Calculated properties

formula; system; functional; remark; result
amorphous GaZnO_x (Ga/Zn = 1/5); "Zn atom (bonded to 4 O; 3.71 Å from the defect) at an O vacancy (charge 0; the missing O was bonded to 4 Zn; nearest metals Zn at 1.6 Å, Zn at 1.7 Å, Zn at 1.7 Å, Zn at 1.9 Å and Zn at 3.7 Å)"; r²SCAN; "such values missed their lab check; a learned potential made the glass"; "electric quadrupole interaction constant C_Q(⁶⁷Zn) 30.2 MHz; EFG tensor asymmetry 0.45"
Al at the Mo Σ3 (111) symmetric tilt GB with [1-10] tilt axis (bcc); one solute atom per 0.69 nm²; GGA-PBEsol; the same calculation in r2SCAN missed its lab check; min E_seg vs. substitutional solute in bulk Mo (E_seg < 0: segregation favored) -0.13 eV
a-WO3 with 4.1 OH/nm² (W native oxide model); "reaction [C4H12NSi]H* + MoCl5 → [C4H12NSi]MoCl4* + HCl at a full inhibitor layer of bis(dimethylamino)dimethylsilane (bound by SiMe2(NMe2)2 + 2 H* → SiC4H13N* + C2H7N; 2.0 per nm²), 1.46 nm² cell"; HSE06-D3(BJ)//r2SCAN+rVV10; "not checked against measurements; a product has no bond to the surface, and might desorb; one patch of a glass that a learned potential made; other bonds change too; the reference layer relaxed to a lower form"; "reaction energy with the products still adsorbed, referenced to the separated reactants -1.32 eV; reaction energy from the separated reactants to the separated products -0.92 eV"
cyclo[CCH2CH2CH(O)CHCH2CH2CH]* → cyclo[CCH(O)CH2CH2CCHCH2CH2]* + H* on Rh(111); -; harmonic transition-state theory on rev-vdW-DF2; this method missed its lab check on barriers; "log10(kf/s⁻¹) at 200 °C 12.0; log10(kf/s⁻¹) at 300 °C 12.2; log10(kf/s⁻¹) at 400 °C 12.4; log10 of the site-normalized backward rate constant in s⁻¹ at unit coverages, 300 °C 7.8"
pristine GaN(10-10) after adsorption of 3.0 HF/nm²; removal of one surface atom as GaF3(g), 0.99 nm² cell; rev-vdW-DF2//r2SCAN+rVV10; "not checked against measurements; an upper bound"; E_removal (easiest site found, any ligands from the surface) 6.31 eV
a-In–Ga–Zn–O with cation ratio In:Ga:Zn = 1:3:2; "O atom (bonded to 1 In and 2 Ga; to 1 In, 2 Ga and 1 Zn without the defect; 1.55 Å from the defect) at an O vacancy (charge +2; the missing O was bonded to 2 In and 1 Ga; nearest metals Ga at 2.0 Å, Ga at 2.4 Å, In at 2.4 Å, In at 3.0 Å and Ga at 3.0 Å)"; r²SCAN; "such values missed their lab check; a learned potential made the glass; includes a lasting rearrangement of the glass"; "¹⁷O quadrupole coupling C_Q (eQV_zz/h) 3.67 MHz; EFG tensor asymmetry 0.44"
amorphous SiO2 with 4.1×10¹⁴ OH/cm²; "reaction O-H* + Ru(EtCp)2 → O-Ru(EtCp)* + EtCpH (Ru(EtCp)2 = bis(ethylcyclopentadienyl)ruthenium) at a full inhibitor layer of butyltrihydroxysilane (bound by Si(nBu)(OH)3 + H* → SiC4H11O2* + H2O; 2.8 per nm²), less one molecule per cell,, 1.45 nm² cell"; optB88-vdW//r2SCAN+rVV10; "not checked against measurements; one patch of a glass that a learned potential made; the separated products may be too high; the slab has a lower form"; reaction energy from the separated reactants to the separated products 1.11 eV
otherwise clean GaAs(110); reaction CH3* + H* → CH4(g) (recombinative desorption) at two top atoms that surface each other across a trough (Ga-CH3 and As-H), 1.35 nm² cell; rev-vdW-DF2//r2SCAN+rVV10; not checked against measurements; "reaction energy to the separated products -0.67 eV; reaction energy with products still adsorbed -0.81 eV; desorption energy of the gas-phase product 0.14 eV"
the gas-phase dissociative ionization e⁻ + Al(iPr)Cl2 → Al(iPr)Cl + Cl⁺ + 2 e⁻; -; B2GP-PLYP-D3(BJ)//ωB97X-D3(BJ); not checked against measurements; thermochemical threshold at 0 K 17.89 eV
amorphous Ga-Zn oxide (Ga:Zn = 1:1); "O atom (neighbours Ga at 1.90 Å (which has 4 O), Ga at 1.96 Å (4 O), Zn at 1.99 Å (3 O), Zn at 2.19 Å (4 O); 2.9 Å from the defect) at an O vacancy holding one H (charge 0; as H on metal; the missing O was bonded to 1 Ga and 2 Zn; nearest metals Ga at 1.6 Å, Zn at 1.7 Å, Zn at 2.3 Å, Ga at 3.2 Å and Ga at 3.4 Å)"; HSE06 on r2SCAN geometries; "not checked against measurements; a learned potential made the glass; this form is never the stable one in HSE06"; "isotropic ¹⁷O hyperfine constant a_iso -31.7 MHz; principal ¹⁷O hyperfine coupling constant of smallest magnitude -23.3 MHz; intermediate-magnitude principal component of the oxygen-17 hyperfine interaction -23.8 MHz; principal value of A(¹⁷O) with the largest magnitude -47.9 MHz"
gaseous GaEtCl2; name: dichloro(ethyl)gallium; binary-encounter-Bethe (BEB) theory on Hartree-Fock orbitals with an ωB97M-V threshold; not checked against measurements; "total ionization cross section at an incident electron energy of 12 eV 0.155 Å²; total ionization cross section at an incident electron energy of 15 eV 1.50 Å²; total ionization cross section at an incident electron energy of 20 eV 4.84 Å²; total ionization cross section at an incident electron energy of 30 eV 9.42 Å²; total ionization cross section at an incident electron energy of 50 eV 13.2 Å²; total ionization cross section at an incident electron energy of 70 eV 14.0 Å²"
gaseous SiCpH3; name: (cyclopentadienyl)silane; ωB97X-D3(BJ); -; "shortest Si–C bond length (central atom to ligand) 1.895 Å; center-to-ligand d_max(Si–C) 3.498 Å; r(Si-H) (center to ligand) 1.488 Å; minimum Cp–Si–H angle 83 degrees; max ∠(Cp–Si–H) 121 degrees; smallest hydrogen–silicon–hydrogen angle 108 degrees"
gas-phase dissociative electron attachment e⁻ + MoCp(CO)(NO) → Mo(CO)(NO)⁻ + Cp; -; r2SCAN-D4//ωB97X-D3(BJ); not checked against measurements; thermochemical threshold at 0 K 3.05 eV
near-interface N_O with added F in a-SiO2/a-InGaZnO4 (model 2); 3.5 Å into the amorphous InGaZnO4 from interface 1; HSE06; "one site in one model; includes a wider rearrangement of the stack; not checked against measurements"; "binding energy Eb referenced to an isolated F atom, positive for a bound state, with the defect charge unchanged at +1 4.80 eV; binding energy Eb referenced to an isolated F atom, positive for a bound state, with the defect charge unchanged at 0 3.64 eV; binding energy Eb referenced to an isolated F atom, positive for a bound state, with the defect charge unchanged at -1 2.06 eV; F binding energy with EF at the conduction band edge of a-InGaZnO4 (free-atom reference, positive = bound) 3.31 eV"
pristine Ta(110); ordered monolayer of the phosphonic acid C10H6F17O3P (R-PO(OH)2 → RPO3H* + ½ H2, R = 1H,1H,2H,2H-perfluorodecyl), 3.26 molecules per nm², 1 per cell; optB88-vdW on rev-vdW-DF2 geometries; "not checked against measurements; noisy by about 0.05 eV"; bare-surface work function Φ0 4.97 eV
2H-WSe2; fluorine at the selenium position; r2SCAN+rVV10; -; "net atomic charge of F from Bader analysis, defect charge state +1 -0.73 e; net atomic charge of F from Bader analysis, defect charge state 0 -0.74 e; net atomic charge of F from Bader analysis, defect charge state -1 -0.75 e"
amorphous In-Ga-Zn oxide (In:Ga:Zn = 2:1:1); "In atom (bonded to 5 O; 2.98 Å from the defect) at interstitial H (charge +1; as a hydroxyl; nearest metals In at 2.6 Å, In at 2.8 Å, In at 2.8 Å, In at 3.0 Å and Ga at 3.1 Å)"; r²SCAN; "such values missed their lab check, which had only other elements; a learned potential made the glass"; "¹¹⁵In NQCC (C_Q) -193 MHz; EFG tensor asymmetry 0.38"
gas-phase reaction MoHBr3 → MoBr2 + HBr; -; transition-state theory on ωB97M(2)//ωB97M-V; "not checked against measurements; the products need a change of spin"; "log10 k∞ (s⁻¹) at 200 °C -14.1; log10 k∞ (s⁻¹) at 300 °C -9.1; log10 k∞ (s⁻¹) at 400 °C -5.6"
gaseous (tert-butyl)arsine (AsH2(tBu)); "C atom (bonded to 3 H and C; one of 3 alike), isolated molecule"; HSE06 ΔSCF on r2SCAN+rVV10 geometries; its lab check passed, but lacked some of these elements; "C 1s core-electron binding energy (CEBE) relative to vacuum after calibration to a single measured line 290.51 eV; ΔBE(C 1s) vs. gas-phase CH4 (reference C bonded to 4 H) -0.33 eV"
Si(100)-(2×1), with one F on each dimer atom; "etch step F2(g) → F (on a further Si) + F (on the site's own Si and its neighbour Si), with the surface's Si-Si parted (the first reaction of F2 near the Si-O back bond of (*O)(*Si)(*SiF)SiF; O inserted in one of its back bonds), 1.18 nm² cell"; r2SCAN+rVV10; "this method missed its lab check on barriers; another bond may react more easily"; "activation energy Ea, referenced to the adsorbed state 0.00 eV; ETS − E_separated reactants -0.18 eV; activation energy of the reverse reaction 6.71 eV; highest overall barrier between any state and a later state on the energy profile 0.00 eV"
the gas-phase ligand exchange MoH2Cp2 + SiH3N(CH3)2 → MoH(N(CH3)2)Cp2 + SiH4; -; transition-state theory with Eckart tunneling on r2SCAN-D4//ωB97X-D3(BJ); "not checked against measurements; part of the path wasn't followed, so the barrier may be higher"; "log10 k at 100 °C (high-pressure limit, k in cm³ molecule⁻¹ s⁻¹) -46.7; log10 k at 200 °C (high-pressure limit, k in cm³ molecule⁻¹ s⁻¹) -40.3; log10 k at 300 °C (high-pressure limit, k in cm³ molecule⁻¹ s⁻¹) -36.1; log10 k at 400 °C (high-pressure limit, k in cm³ molecule⁻¹ s⁻¹) -33.1"
Zn/Hf co-doped rocksalt AlN with 8.33% Zn and 8.33% Hf on the cation sites; stress-free, one quasi-random Al40Zn4Hf4N48 cell; r²SCAN; not checked against measurements; a-axis length 4.126 Å
gaseous BMe2(NEtMe); name: (ethylmethylamino)dimethylborane; binary-encounter-Bethe (BEB) theory on Hartree-Fock orbitals with an ωB97M-V threshold; not checked against measurements; "total ionization cross section at an incident electron energy of 70 eV 17.9 Å²; total ionization cross section at an incident electron energy of 100 eV 17.4 Å²; total ionization cross section at an incident electron energy of 200 eV 13.8 Å²; total ionization cross section at an incident electron energy of 500 eV 8.09 Å²; total ionization cross section at an incident electron energy of 1000 eV 4.90 Å²"
aqueous [Zn(OH)4]²⁻; tetrahedral, singlet; ωB97M-V/SMD//B3LYP-D4 with no outer waters; -; "q_IAO(Zn) 1.52 e; average OH ligand charge (IAO) -0.88 e; most positive H atomic charge (IAO) 0.360 e"